Simulation summary

With r²SCAN with HSE06's shift, we obtain for Hf17.3Y9.4Al7.2Zr2.2O63.9 glass (remark: a learned potential made the glass) a calculated Tauc gap of 5.52 eV and a refractive index at 633 nm of 2.005.
With r²SCAN with HSE06's shift, we obtain for La18.7Pb9.9Te11.1O60.2 glass (remark: a learned potential made the glass) a calculated Tauc gap of 3.17 eV and a refractive index at 633 nm of 2.077.
With r²SCAN with HSE06's shift, we obtain for Ge25.1Ta7.1O67.8 glass (remark: a learned potential made the glass) a calculated Tauc gap of 5.21 eV and a refractive index at 633 nm of 1.698.
With r²SCAN with HSE06's shift, we obtain for gallium-antimony-tellurium glass (23 at.% Ga, 7 at.% Sb and 70 at.% Te) (remark: a learned potential made the glass; this method failed a lab check: Tauc gap, between like materials) a calculated Tauc gap of 0.638 eV.
Calculations on Si29.7B2.4Zn2.4O65.5 glass with r²SCAN with HSE06's shift (remark: a learned potential made the glass) yield a calculated Tauc gap of 6.85 eV and a refractive index at 633 nm of 1.495.
With r²SCAN with HSE06's shift, we obtain for Ta16.5Zr8Ti6.1O69.4 glass (remark: a learned potential made the glass) a calculated Tauc gap of 4.47 eV and a refractive index at 633 nm of 2.173.
With r²SCAN with HSE06's shift, we obtain for Al17Si11.2Hf8O63.8 glass (remark: a learned potential made the glass) a calculated Tauc gap of 5.87 eV and a refractive index at 633 nm of 1.722.
Calculations on amorphous In87W13 oxide with r²SCAN with HSE06's shift (remark: a learned potential made the glass) yield a calculated Tauc gap of 2.92 eV and a refractive index at 633 nm of 2.129.